Computed values

gaseous Co(C12H28NP2Se2)2 (C12H28NP2Se2 has SMILES CC(C)P(=[Se])(N=P([Se-])(C(C)C)C(C)C)C(C)C), from the crystal, s.g. P-1, 2 f.u./primitive cell
functional: r²SCAN on an unrelaxed geometry taken from a crystal
energy gap E(S = 1/2) − E(S = 3/2): 77 kJ mol⁻¹
energy gap E(S = 5/2) − E(S = 3/2): 384 kJ mol⁻¹